## bare (110)-oriented molybdenum surface, surface Mo atom (bonded to H and 10 Mo, and to C of the adsorbate; level with the adsorbate-free surface's top heavy atom; one of 2 alike) beside intact adsorbed Pt(MeCp)Me3, coverage 0.89 per nm²
RPBE ΔSCF on r2SCAN+rVV10 geometries results
remark: its lab check passed, but had no case like this; partly dissociated, with a bond stretched by over 18%
binding energy Eb of the molybdenum 3d5/2 level with respect to the Fermi energy after calibration to one experimental line: 227.60 eV
XPS chemical shift of Mo 3d5/2 from the substrate component: -0.29 eV